With hybrid DFT (HSE06), we obtain for ordered AgIn<sub>0.5</sub>Ga<sub>0.5</sub>SeTe(100) [#5] (film thickness 9.3 Å) (remark: doubtful: the cells may differ in a second way, such as a distortion that only some of them made, so their differences needn't come from the stated change) a theoretical energy band gap of 2.20 eV.

Calculations on YScPd(001) [#62] (film thickness 12.5 Å) with DFT-PBEsol yield a work function of 2.88 eV.

With vdW-DF-C09, we obtain for neutral Co on the Ru site (Co<sub>Ru</sub>) (site 1 of 4) in Ru<sub>7</sub>CoAl<sub>8</sub> [#65] (32 atoms per supercell, pure elements as reference) (remark: doubtful: it includes the strain energy of another functional's geometry) a defect formation enthalpy ΔH<sub>f</sub> of -0.05 eV.

With HSEsol, we obtain for Ag-site Y (Y<sub>Ag</sub>) in chalcopyrite AgAlS<sub>2</sub> (1 out of 10) (remark: doubtful: the moment doesn't fit the electron count, so bands are partly filled on this k-mesh) a theoretical widest DOS gap near the Fermi level E<sub>F</sub> of 2.809 eV, a theoretical occupied-unoccupied gap of 0.000 eV, a total spin moment per cell of 1.5 μB and a largest atomic spin magnetic moment of 0.442 μB. As measured, undoped AgAlS2 (chalcopyrite, I-42d) has a band gap of 3.13 eV.

Calculations on GaAl<sub>5</sub>N<sub>5</sub>P [#8] with DFT-PBEsol yield a theoretical widest DOS gap near the Fermi level E<sub>F</sub> of 0.495 eV and a theoretical occupied-unoccupied gap of 0.495 eV.

Calculations on the neutral H interstitial (H<sub>i</sub>) in cubic CsVF<sub>3</sub> (30-atom host supercell) with hybrid DFT (HSE06) yield a theoretical widest DOS gap near the Fermi level E<sub>F</sub> of 3.128 eV, a theoretical occupied-unoccupied gap of 3.128 eV, a total spin moment per cell of 1 μB and a largest atomic spin magnetic moment of 2.478 μB.

With rVV10, we obtain for Fe substituting for Mo (next to 2 S and 4 Te) in TiMo3S2Te6 [Pm] (1 in 6) an energy of substitution of 1.54 eV.

Calculations on Al-site Ge (Ge<sub>Al</sub>) in V<sub>3</sub>W<sub>2</sub>Al [#123] (1 out of 4) with r2SCAN+D3(BJ)-ATM+SOC (remark: doubtful: the average over energy may be far from the value at the Fermi level itself, and can even change the other way) yield a DOS within ~0.4 eV of E<sub>F</sub> of 0.748 states/eV per atom.